DFT results

Within PET-OMat-S (machine-learned potential), MgY3Al2 [P4/mmm] is found to have a volume of 25 Å³ per atom.
VRuCoPt [Pmmm] was studied in rSCAN (remark: doubtful: it includes the strain energy of another functional's geometry), where its formation energy equals -0.3 eV per atom.
Within HSE06, MgAl2Se4 [P-42m] is found to have a lattice constant a of 5.455 Å, a lattice constant c of 5.947 Å, a density of 3.699 g/cm³, a mean distance to the nearest neighbour of 2.431 Å and a mean distance from Al to its 4 nearest neighbours of 2.408 Å.
CdSnSe [Cmme] was studied in PET-OMat-S (machine-learned potential), where its volume equals 28 Å³ per atom.